Computed values

We ran rev-vdW-DF2//r²SCAN+rVV10 on (tert-butyl)phosphine adsorbed on Si(100)-(2×1), with one Cl on each dimer atom (1.18 nm² cell) (remark: not checked against measurements) and found that its ΔE_ads for the molecularly adsorbed state (negative = stable) is -0.27 eV. When the removal of one surface atom as CuBr(g) on initially bare Cu(111), after adsorbing 1.5 Br per nm² (0.66 nm² cell) is calculated with r²SCAN+rVV10 (remark: not checked against measurements; an upper bound), the ΔE_removal at the most favorable site found, with any ligands drawn from the surface is 4.84 eV. When a single Ru adatom on Pb-substituted Co(0001) (Pb in 1/4 of the top layer) is calculated with RPBE (remark: not checked against measurements; the adatom is metastable, as it's lower once it enters or rearranges the surface; the added element's arrangement is assumed), the lowest hopping diffusion barrier is 0.917 eV and the adatom–substrate atom exchange barrier is 1.075 eV. We ran r2SCAN meta-GGA on an isolated 1.12 nm thick (10-10) slab of Pd2Si in P-62m (14 atomic layers, both faces Pd-terminated and cut 0.34 Å above the next Si layer) (remark: this method missed its lab check on elements' work functions) and found that its Φ is 4.71 eV. When the reaction MoCl5 → MoCl4* + Cl* at a full inhibitor layer of ethanol (bound by EtOH + OH* → C2H5O* + H2O; 5.9 per nm²), less one molecule per cell, on a-HfO2 with a surface OH coverage of 6.7 per nm² (1.19 nm² cell, gas at 10 Pa) is calculated with transition-state theory on rev-vdW-DF2//r²SCAN+rVV10 (remark: not checked against measurements; its electronic state is in doubt; one patch of a glass that a learned potential made; with estimated vibrations), the log10 of the rate constant from the adsorbed state in s⁻¹ at 400 °C is -2.9. We ran r²SCAN ΔSCF on a W atom (bonded to 1 O at 2.17 Å and 8 W at 2.66 to 3.34 Å; in the electrode's outer plane that the polarization points towards) in a stack of W(001)/Hf0.5Zr0.5O2/W(001) heterostructure with Hf0.5Zr0.5O2 in the orthorhombic phase (remark: atoms' shifts narrowly missed their lab check; one small model of the interface) and found that its W 4f7/2 binding energy relative to the Fermi level, calibrated to one measured line is 30.67 eV and its W 4f BE shift vs. the electrode-interior average is -0.29 eV. When a Cl atom (bonded to Nb, and to Ru of the surface; one of 2 alike) of intact adsorbed NbCl5 on bare (0001)-oriented ruthenium surface (coverage 0.99 per nm²) is calculated with r²SCAN on r²SCAN+rVV10 geometries, the ground-state QTAIM charge of Cl is -0.52 e, the q_Bader(Cl) with the core hole (hole charge included) is -0.03 e and the Bader electrons gained by the adsorbate upon core-hole creation (overestimates the charge transfer) is 0.72. When a Ga atom (bonded to 4 O at 1.80 to 1.95 Å) in low-density amorphous structure of InGaZnO4 at 5.24 grams per cubic centimetre (defect-free, quenched sample 5) is calculated with r2SCAN meta-GGA (remark: such values missed their lab check; a learned potential made the glass), the nuclear quadrupole coupling constant C_Q of ⁷¹Ga is 24.4 MHz and the asymmetry parameter of the nuclear quadrupole interaction is 0.81. When F2 adsorbed on a free monolayer of h-BN (coverage 0.74 per nm², reacted: split into F (on N) and F (on B), 1 F-F bond opened) is calculated with r²SCAN+rVV10 (remark: not checked against measurements; other products may be lower), the energy change on reactive adsorption of the gas-phase molecule (negative if exothermic) is -1.73 eV. When a Si dangling bond (backed by three Si, a centre of the Pb family) near the interface of SiO2 on Si(001) (model 2) (1.3 Å into the Si from interface 2) is calculated with HSE06 hybrid DFT (remark: one site in one model; one charge is only metastable; this method failed its lab check), the thermodynamic transition level ε(+1/0) relative to the Si valence band maximum is -0.18 eV, the distance of the (+1/0) trap level below EC of Si is 1.31 eV, the E(+1/0) − EV, with EV of amorphous SiO2 is 3.55 eV and the conduction band minimum of amorphous SiO2 minus the (+1/0) charge transition level is 3.92 eV. We ran r2SCAN meta-GGA on the bcc W(110) / Pd3Si-terminated Fe2P-type Pd2Si(0001) junction (listed from the bottom up, matched at 21:4 surface cells, strained by up to 1.9%, each crystal's close-packed rows turned from the last one's by 14°) (remark: an idealized interface) and found that its Q_Bader/A of the lower W is 3.1 e/nm² and its net Bader charge per area of the upper Pd2Si is -3.1 e/nm². We ran B2GP-PLYP-D3(BJ)//ωB97X-D3(BJ) on the gas-phase dissociative electron attachment e⁻ + AlH2(NHtBu) → AlH(NHtBu)⁻ + H (remark: not checked against measurements) and found that its thermochemical onset at 0 K is 2.63 eV. We ran r²SCAN+rVV10 on an unsupported (001) nanosheet comprising 5 cationic layers of orthorhombic Pca21-ZrO2 (polar axis c, bare, faces named by its polarization as cut) (remark: not checked against measurements; the film left that phase as it relaxed, and what it became depends on the search) and found that its average metal–oxygen bond distance for O bonded to 2 cations at the positively poled surface is 2.04 Å, its mean Bader charge qB of μ_2-O at the surface on the positive side of the polarization is -1.27 e, its average metal–oxygen bond distance for O bonded to 3 cations at the positively poled surface is 2.07 Å, its mean Bader charge qB of μ_3-O at the surface on the positive side of the polarization is -1.29 e, its average metal–oxygen bond distance for O bonded to 4 cations at the positively poled surface is 2.26 Å and its mean Bader charge qB of μ_4-O at the surface on the positive side of the polarization is -1.37 e. We ran PBEsol + Boltzmann transport with a constant mean free path on half-Heusler ZnNiSb (r2SCAN structure) (remark: the same calculation in r2SCAN missed its lab check) and found that its apparent Hall density at T = 295 K based on the magnitude of the average RH is 3.42 ×10²² cm⁻³ and its ratio of Hall mobility to mean free path (in nm) at 295 K is 1.84 cm² V⁻¹ s⁻¹. When the (V_O + V_Si) complex in hafnon (HfSiO4) (in its lowest form at each charge) is calculated with r2SCAN meta-GGA (remark: not checked against measurements), the E(3-/2-) - E_VBM is 5.20 eV, the pressure coefficient of the (-2/-3) transition level relative to the valence band maximum is 15 meV/GPa and the rate of change with pressure of EC − ET for the (-2/-3) level is 10 meV/GPa. When Na adsorbed on free-standing monolayer 1T-SnS2 is calculated with dielectric-dependent range-separated hybrid r²SCAN, the stable defect charge q (EF = midgap) is 1 e, the stable charge state, max. is 1 e and the lowest accessible stable charge state q is -1 e.